With PBEsol on r²SCAN+rVV10 geometries, we obtain for the short-circuited W(110)/Pca2_1-Hf$_{0.5}$Zr$_{0.5}$O$_{2}$(001)/W(110) heterostructure (8 cation planes thick, ordered alloy, bcc W strained to fit the film, abrupt single-domain model, polarization counted from cubic fluorite, with Mg in place of all the outermost cations and 1 O removed for each outermost cation at its top interface) (remark: not checked against measurements; such voltages were far off in lab checks, mostly with the wrong sign) a V$_{bi}$ at D = 0 (top electron barrier minus bottom) of 0.72 V.
Calculations on an ordered monolayer of the aminosilane C6H17NSi (O-H* + R-SiMe2(NMe2) → O-SiMe2R* + HNMe2, R = ethyl) on 4H-SiC(0001) with one OH on every top-layer Si atom (2.44 molecules per square nanometre, with 1 in the computational cell) with BEEF-vdW on rev-vdW-DF2 geometries (remark: not checked against measurements; on the hexagonally stacked one of this polytype's two terraces) yield a per-molecule reaction energy ΔE$_{r}$ (from the uncoated surface and gaseous reactant, ΔE$_{r}$ < 0 favorable) of 0.05 eV.